With PW91, we obtain for neutral V_Si (site 1 of 3) in C4MoSi3 (P3m1) (32-atom cell) (remark: doubtful: the average over energy may be far from the value at the Fermi level itself, and can even change the other way) a density of states within about 0.4 eV of the Fermi energy of 0.279 states/eV per atom.
With PBE, we obtain for the (100) surface of Ni3Sb (Pmmn) (4.3 Å film) (remark: doubtful) a density of states within about 0.2 eV of the Fermi energy of 1.135 states/eV per atom.
With MACE-MPA-0 (machine-learned potential), we obtain for neutral Ge_Pt (next to 4 Ge and 2 Si) in GePt2Si (P4mm) (32-atom cell, from the pure elements) a defect formation energy of 2.37 eV.
Calculations on ScAl2In3N6 (P2/m) with PBEsol yield a volume of 11.0 Å3/atom.
Calculations on a neutral Pd-on-Hg antisite in Pd2SbHg (Fm-3m) (32-atom cell) with PBEsol (remark: doubtful) yield a density of states within about 0.4 eV of the Fermi energy of 0.369 states/eV per atom.
With HSE06+D3(BJ), we obtain for the (11-20) surface of Cd2SSe (P3m1) (4.3 Å film) an EA of 3.46 eV.
With PBE0@PBE, we obtain for the (010) surface of Rb2S (Pnma) (7.6 Å film) an EA of 0.98 eV.
With PBE, we obtain for neutral Pt_Ru in Pt4Ru (I4/mmm) (25-atom cell) a density of states within about 0.4 eV of the Fermi energy of 1.355 states/eV per atom.
With r2SCAN, we obtain for the (0001) surface of hcp metallic silver (11.8 Å film) a density of states within about 0.2 eV of the Fermi energy of 0.273 states/eV per atom.
Calculations on the (11-20) surface of Al3As5Ga2 (Cm) (6.0 Å film) with r2SCAN yield an EA of 4.88 eV.
In the lab, bulk HfO2 (amorphous) shows a band gap of 5.7 eV (electron energy loss spectroscopy). Calculations on the (100) surface of ferroelectric orthorhombic hafnium(IV) oxide (10.4 Å film) with PBE yield a calculated bandgap energy of 4.11 eV.
Calculations on CdO8W2Zn (P2) with MS2 (remark: doubtful: it includes the strain energy of another functional's geometry) yield an E_f of -1.85 eV/atom.
Calculations on a neutral S vacancy in W2SSe3 (P3m1) (24-atom cell, from the pure elements) with LDA (remark: doubtful: it includes the strain energy of another functional's geometry) yield a defect formation energy of 4.39 eV.
Calculations on neutral V_Al (site 1 of 2) in zinc aluminum selenide (I-4) (35-atom cell, from the pure elements) with LDA (remark: doubtful: it includes the strain energy of another functional's geometry) yield a defect formation energy of 4.15 eV.
With r2SCAN, we obtain for Al2AsGa2InSb4 (C2) a hole effective mass (harmonic mean over directions) of 0.116 m_e and an enthalpy of mixing ΔH_mix from the Imm2 end members Ga3Al2AsSb4 and In3Al2AsSb4 of 6.826 meV/atom.
Calculations on the (010) surface of vanadium(IV) oxide (Pnma) (3.9 Å film) with PBE yield a largest local magnetic moment (spin contribution) of 0.985 μB.